DFT results

We ran transition-state theory on optB88-vdW//r2SCAN+rVV10 on bis(ethylcyclopentadienyl)ruthenium adsorbed on a full inhibitor layer of (diethylamino)trimethylsilane (bound by SiMe3(NEt2) → SiC7H18N* + ½ H2; 1.9 per nm²) on clean Ru(0001) surface (1.57 nm² surface unit cell) (remark: not checked against measurements; with estimated vibrations) and found that its activation energy of non-dissociative desorption at 250 °C (Arrhenius) is 0.70 eV, its log10 of the first-order rate constant for molecular desorption in s⁻¹ at 150 °C is 9.9, its log10 of the first-order rate constant for molecular desorption in s⁻¹ at 250 °C is 11.5 and its log10 of the first-order rate constant for molecular desorption in s⁻¹ at 350 °C is 12.6.

When the reaction [C4H9S]* + MoO2Cl2 → Cl* + [C4H9S]MoO2Cl at a full inhibitor layer of butanethiol (bound by BuSH + F* → C4H9S* + HF; 4.2 per nm²), less one molecule per cell, on amorphous HfO2 with 6.7 F per nm² (1.19 nm² cell) is calculated with optB88-vdW//r2SCAN+rVV10 (remark: not checked against measurements; one patch of a glass that a learned potential made; other bonds change too; the slab has a lower form), the reaction energy from the separated reactants to the adsorbed products is -0.86 eV and the energy of the separated products relative to the separated reactants is 0.45 eV.

We ran transition-state theory on r2SCAN+rVV10 on the reaction Ru(acac)2(CO)2 → Ru(acac)(CO)2* + acac* (Ru(acac)2(CO)2 = bis(acetylacetonato)dicarbonylruthenium) on amorphous TiO2 surface with an OH density of 4.1 nm⁻² (1.46 nm² periodic slab, gas held at 10 Pa) (remark: this method missed its lab check on sticking probabilities; a lower, reacted state exists; one patch of a glass that a learned potential made; the saddle may be that of another motion) and found that its Arrhenius parameter Ea for the rate constant from the adsorbed state at 250 °C is 0.62 eV, its log10 of the pre-exponential factor for the reaction from the adsorbed state in s⁻¹ at 250 °C is 13.2, its log10(k/s⁻¹) from the adsorbed state at 250 °C is 7.3, its common logarithm of the rate coefficient for the reverse process (per second) at 250 °C is 10.5 and its log10 of the one-way (forward) rate per site in s⁻¹ at 250 °C, with no reverse reaction is 2.6.

We ran transition-state theory on r2SCAN+rVV10 on the reaction C4H7O* + H2 → butanal + H* at a full inhibitor layer of butanal (bound by butanal → C4H7O* + ½ H2; 5.6 per nm²) on clean TiN(100) surface (1.78 nm² periodic slab, gas held at 10 Pa) (remark: this method missed its lab check on layers' densities and losses; the loss may only thin the layer) and found that its lg(r_net / s⁻¹) per site, competing pathways excluded, T = 150 °C is -12.5, its lg(r_net / s⁻¹) per site, competing pathways excluded, T = 250 °C is -8.4, its lg(r_net / s⁻¹) per site, competing pathways excluded, T = 350 °C is -5.7 and its lg(r_net / s⁻¹) per site, competing pathways excluded, T = 450 °C is -3.8.

When the reaction N-H* + HfCp(NMe2)3 → N-Hf(NMe2)3* + CpH (HfCp(NMe2)3 = (cyclopentadienyl)tris(dimethylamido)hafnium) on NH2-covered SiO2(101) in the α-cristobalite phase with an areal density of 4.9 NH2/nm² (1.63 nm² periodic slab, gas held at 10 Pa) is calculated with transition-state theory on ωB97M-V//r2SCAN+rVV10 (remark: r2SCAN+rVV10 missed its lab check on sticking probabilities; a higher saddle may lie on the way; a lower path may exist; the slab has a lower form; the surface is metastable, as it has a lower form; with estimated vibrations), the lg(r_net / s⁻¹) per site, competing pathways excluded, T = 150 °C is -15.4, the lg(r_net / s⁻¹) per site, competing pathways excluded, T = 250 °C is -13.3, the lg(r_net / s⁻¹) per site, competing pathways excluded, T = 350 °C is -11.8 and the lg(r_net / s⁻¹) per site, competing pathways excluded, T = 450 °C is -10.7.

We ran transition-state theory on optB88-vdW//r2SCAN+rVV10 on the reaction AlCl3 → AlCl2* + Cl* at a full inhibitor layer of butanethiol (bound by BuSH → C4H9S* + ½ H2; 5.9 per nm²), less one molecule per cell, on clean Mo(110) surface (1.54 nm² periodic slab, gas held at 10 Pa) (remark: not checked against measurements; from a constrained structure, not a true saddle; the top may be a constrained point on the way into the layer; with estimated vibrations) and found that its lg(r_net / s⁻¹) per site, competing pathways excluded, T = 150 °C is -1.6, its lg(r_net / s⁻¹) per site, competing pathways excluded, T = 250 °C is -1.3 and its lg(r_net / s⁻¹) per site, competing pathways excluded, T = 350 °C is -1.1.

We ran transition-state theory on HSE06-D3(BJ)//r2SCAN+rVV10 on the reaction O-H* + MoCl5 → O-MoCl4* + HCl at a full inhibitor layer of ethanol (bound by EtOH + OH* → C2H5O* + H2O; 3.4 per nm²), less one molecule per cell, on a-WO3 surface (4.1 OH nm⁻²) representing the native oxide of tungsten (1.46 nm² periodic slab, gas held at 10 Pa) (remark: not checked against measurements; a lower path may exist; from a constrained structure, not a true saddle; one patch of a glass that a learned potential made; the products lie above the transition state; with estimated vibrations) and found that its log10(k/s⁻¹) from the adsorbed state at 400 °C is 4.1.

When the reaction Mo(cht)(CO)3 → C10H7MoO3* + H* (by C-H scission; Mo(cht)(CO)3 = tricarbonyl(cycloheptatriene)molybdenum) at a full inhibitor layer of 3-hexyne (bound by hexyne → C6H9* + ½ H2; 3.4 per nm²), less one molecule per cell, on bare W(110) (1.48 nm² cell, gas at 10 Pa) is calculated with transition-state theory on rev-vdW-DF2//r2SCAN+rVV10 (remark: not checked against measurements; from a constrained structure, not a true saddle; no path to this product was searched; other bonds change too; the top may be a constrained point on the way into the layer; with estimated vibrations), the lg(r_net / s⁻¹) per site, competing pathways excluded, T = 150 °C is -10.8, the lg(r_net / s⁻¹) per site, competing pathways excluded, T = 250 °C is -9.6 and the lg(r_net / s⁻¹) per site, competing pathways excluded, T = 350 °C is -8.7.

We ran transition-state theory on r2SCAN+rVV10 on the reaction Ru(EtCp)(dmpd) → Ru(EtCp)* + dmpd* (Ru(EtCp)(dmpd) = (2,4-dimethylpentadienyl)(ethylcyclopentadienyl)ruthenium) on bare C54-TiSi2(001) (1.57 nm² cell, gas at 10 Pa) (remark: this method missed its lab check on sticking probabilities; a higher saddle may lie on the way; the adsorbed molecule has a nearly broken bond; the saddle may be that of another motion; the slab has a lower form) and found that its lg(r_net / s⁻¹) per site, competing pathways excluded, T = 150 °C is 4.2, its lg(r_net / s⁻¹) per site, competing pathways excluded, T = 250 °C is 4.1, its lg(r_net / s⁻¹) per site, competing pathways excluded, T = 350 °C is 4.0 and its lg(r_net / s⁻¹) per site, competing pathways excluded, T = 450 °C is 3.8.

When the reaction Ru(tmm)(CO)3 → Ru(CO)3* + tmm* (Ru(tmm)(CO)3 = tricarbonyl(trimethylenemethane)ruthenium) at a full inhibitor layer of benzenethiol (bound by PhSH → C6H5S* + ½ H2; 5.4 per nm²), less one molecule per cell, on clean Cu(111) surface (1.48 nm² periodic slab, gas held at 10 Pa) is calculated with transition-state theory on r2SCAN+rVV10 (remark: not checked against measurements; a lower path may exist; from a constrained structure, not a true saddle; includes a rearrangement of the surface; the final products' energy is unknown; the inhibitors move aside, over an unknown barrier; the top may be a constrained point on the way into the layer; with estimated vibrations), the lg(r_net / s⁻¹) per site, competing pathways excluded, T = 150 °C is -45.9, the lg(r_net / s⁻¹) per site, competing pathways excluded, T = 250 °C is -37.4 and the lg(r_net / s⁻¹) per site, competing pathways excluded, T = 350 °C is -31.5.

We ran transition-state theory on optB88-vdW//r2SCAN+rVV10 on the reaction N-H* + Ru(EtCp)2 → N-Ru(EtCp)* + EtCpH (Ru(EtCp)2 = bis(ethylcyclopentadienyl)ruthenium) at a full inhibitor layer of phenol (bound by phenol → C6H5O* + H*; 1.7 per nm²), less one molecule per cell, on amorphous Si3N4 film surface with NH2 and NH site densities of 4.3 and 4.3 nm⁻², respectively (1.16 nm² periodic slab, gas held at 10 Pa) (remark: not checked against measurements; its edge-sharing tetrahedra may be unusually reactive; one patch of a glass that a learned potential made; the slab has a lower form; with estimated vibrations) and found that its Arrhenius activation energy for desorption of the gaseous product at 250 °C is 1.43 eV and its log10 k_des (k_des in s⁻¹) for the gaseous product at 250 °C is 4.6.

We ran rev-vdW-DF2//r2SCAN+rVV10 on the reaction Hf(MeCp)2Me2 → C14H19Hf* + H* (by C-H scission; Hf(MeCp)2Me2 = dimethylbis(methylcyclopentadienyl)hafnium) on a-MoO3 with 4.1 OH/nm² (Mo native oxide model) (1.46 nm² surface unit cell) (remark: not checked against measurements; one patch of a glass that a learned potential made) and found that its reaction energy from the separated reactants to the adsorbed products is -0.66 eV.

When the reaction [C4H9S]* + HfCl4 → Cl* + [C4H9S]HfCl3 at a full inhibitor layer of butanethiol (bound by BuSH + OH* → C4H9S* + H2O; 5.7 per nm²), less one molecule per cell, on wurtzite CoO(0001) with 5.7 bridging OH per nm² (a model of cobalt's native oxide) (1.40 nm² cell, gas at 10 Pa) is calculated with transition-state theory on r2SCAN+rVV10 (remark: not checked against measurements; from a constrained structure, not a true saddle; the constraint may raise the top; the products lie above the transition state; with estimated vibrations), the lg(r_net / s⁻¹) per site, competing pathways excluded, T = 250 °C is -4.5 and the lg(r_net / s⁻¹) per site, competing pathways excluded, T = 350 °C is -3.9.

When the reaction O-H* + Ru(C6H6)(chd) → O-Ru(C6H6)(chd·H)* (Ru(C6H6)(chd) = (benzene)(1,3-cyclohexadiene)ruthenium) on hydroxylated m-ZrO2(-111) with 4.5 bridging OH/nm² (1.33 nm² surface unit cell) is calculated with rev-vdW-DF2//r2SCAN+rVV10 (remark: r2SCAN+rVV10 missed its lab check on barriers; a lower path may exist; the saddle may be that of another motion), the activation barrier relative to the adsorbed state is 1.14 eV and the ΔETS (vs. separated reactants) is 0.36 eV.

When the reaction [C5H7O2]* + Hf(NMe2)4 → NMe2* + [C5H7O2]Hf(NMe2)3* (Hf(NMe2)4 = tetrakis(dimethylamido)hafnium) at a full inhibitor layer of acetylacetone (enol) (bound by Hacac + OH* → C5H7O2* + H2O; 3.6 per nm²) on amorphous Al2O3 surface with an OH density of 7.2 nm⁻² (1.11 nm² periodic slab, gas held at 10 Pa) is calculated with transition-state theory on rev-vdW-DF2//r2SCAN+rVV10 (remark: not checked against measurements; from a constrained structure, not a true saddle; one patch of a glass that a learned potential made; the product can fall back, so it assumes a further step that takes 1 s; the slab has a lower form; the top may be a constrained point on the way into the layer; with estimated vibrations), the lg(r_net / s⁻¹) per site, competing pathways excluded, T = 150 °C is -27.5 and the lg(r_net / s⁻¹) per site, competing pathways excluded, T = 250 °C is -23.3.

We ran transition-state theory on ωB97M-V//r2SCAN+rVV10 on the reaction Si-H* + Ru(dmbd)(CO)3 → Si-Ru(CO)3(dmbd·H)* (Ru(dmbd)(CO)3 = tricarbonyl(2,3-dimethylbutadiene)ruthenium) on NH2- and H-passivated Si(100)-(2×1) with one of each on every dimer and the NH2 groups lined up on a single side of the row (1.18 nm² periodic slab, gas held at 10 Pa) (remark: r2SCAN+rVV10 missed its lab check on sticking probabilities; the product can fall back, so it assumes a further step that takes 1 s; the saddle may be that of another motion; with estimated vibrations) and found that its lg(r_net / s⁻¹) per site, competing pathways excluded, T = 150 °C is -14.7, its lg(r_net / s⁻¹) per site, competing pathways excluded, T = 250 °C is -12.4, its lg(r_net / s⁻¹) per site, competing pathways excluded, T = 350 °C is -12.4 and its lg(r_net / s⁻¹) per site, competing pathways excluded, T = 450 °C is -12.7.

When the reaction MoOF3* + H2 → MoHOF2* + HF on disordered RuO2 layer on Ru(0001), with 3.8 OH per nm² (a model of ruthenium's native oxide), carrying the product of O-H* + MoOF4 → O-MoOF3* + HF (1.57 nm² cell) is calculated with r2SCAN+rVV10 (remark: not checked against measurements; one patch of a glass that a learned potential made), the activation barrier relative to the adsorbed state is 1.56 eV, the ΔETS (vs. separated reactants) is 1.44 eV, the reaction energy from the separated reactants to the adsorbed products is 0.79 eV, the energy of the separated products relative to the separated reactants is 1.16 eV and the desorption energy E_des of the gas-phase product is 0.37 eV.